* CrAl (space group Fd-3m, no. 227), +3% (110) biaxial strain: rMS-RPBEl computed energy gap 0.28 eV